Calculated properties

GGA-PBEsol run on hexagonal InGaSe3 (P63/mmc), on the lattice of InGaS3 finished: density of electronic states g(E) within roughly 0.2 eV on either side of the Fermi level = 0.043 states/eV per atom
r2SCAN+SOC run on Nb2V3Mo (R-3m) (remark: doubtful: the average over energy may be far from the value at the Fermi level itself, and can even change the other way) finished: density of electronic states g(E) within roughly 0.2 eV on either side of the Fermi level = 0.700 states/eV per atom
TM run on trigonal Ca2YSe3 (P-3m1) finished: density of electronic states g(E) within roughly 0.2 eV on either side of the Fermi level = 0.239 states/eV per atom
LDA run on PtCu2Te6 (P-31m) finished: density of electronic states g(E) within roughly 0.2 eV on either side of the Fermi level = 0.484 states/eV per atom
GGA-PBEsol run on cubic NbAl3 (Pm-3m) finished: density of electronic states g(E) within roughly 0.2 eV on either side of the Fermi level = 0.548 states/eV per atom, average vF = 5.318 10⁵ m/s, arithmetic mean of the Voigt and Reuss shear moduli = 69.22 GPa, Young's modulus E in the Hill approximation = 176.4 GPa, C11 = 183.8 GPa, C12 = 103.0 GPa
HSE run on trigonal MgLaNi2Sn2 (P-3m1) finished: density of electronic states g(E) within roughly 0.2 eV on either side of the Fermi level = 0.444 states/eV per atom
HISS+SOC run on Sc2TaC2 (C2/c) finished: density of electronic states g(E) within roughly 0.2 eV on either side of the Fermi level = 0.247 states/eV per atom
HSE run on orthorhombic VIrRhCo (Pmmm) finished: density of electronic states g(E) within roughly 0.2 eV on either side of the Fermi level = 0.341 states/eV per atom, average vF = 5.676 10⁵ m/s, arithmetic mean of the Voigt and Reuss shear moduli = 195.6 GPa, Young's modulus E in the Hill approximation = 484.8 GPa, Poisson's ratio (Hill) = 0.239, longitudinal wave velocity of the polycrystalline aggregate = 6.506 km/s
MS-PBEl run on tetragonal In3Sb2As (I4/mmm) finished: density of electronic states g(E) within roughly 0.2 eV on either side of the Fermi level = 0.558 states/eV per atom
HISS+SOC run on orthorhombic VWB4 (Pmmm), +2% uniaxial strain along [100] finished: density of electronic states g(E) within roughly 0.2 eV on either side of the Fermi level = 0.280 states/eV per atom, elastic strain energy = 6.198 meV atom⁻¹, uniaxial stress (tension positive) = 12.03 GPa
HSEsol run on orthorhombic Cr2PtB2 (Immm), on the lattice of Cr2NiB2 finished: density of electronic states g(E) within roughly 0.2 eV on either side of the Fermi level = 0.347 states/eV per atom
LDA run on monoclinic PtTa2Te6 (C2/m) finished: density of electronic states g(E) within roughly 0.2 eV on either side of the Fermi level = 0.464 states/eV per atom